Simulation summary

With CCSD(T)//ωB97X-D3(BJ), we obtain for Br-atom loss on electron ionization of gaseous SiHClBr (products: SiHCl⁺ + Br + 2 e⁻) (remark: not checked against measurements) a thermochemical reaction threshold ΔE(0 K) of 11.75 eV.
Calculations on the gas-phase dissociative ionization e⁻ + Zn(CH2tBu)Cl → Zn(CH2tBu)⁺ + Cl + 2 e⁻ with ωB97M-V//ωB97X-D3(BJ) (remark: not checked against measurements) yield a thermochemical reaction threshold ΔE(0 K) of 11.43 eV.
With B2GP-PLYP-D3(BJ)//ωB97X-D3(BJ), we obtain for the gas-phase dissociative ionization e⁻ + HfCpBr3 → HfBr3 + Cp⁺ + 2 e⁻ (remark: not checked against measurements) a thermochemical reaction threshold ΔE(0 K) of 12.93 eV.
Calculations on the reaction NiCl2(PH3)(g) + e⁻ → NiCl2⁻(g) + PH3⁺(g) + e⁻ with r²SCAN-D4//ωB97X-D3(BJ) (remark: not checked against measurements) yield a thermochemical reaction threshold ΔE(0 K) of 7.93 eV.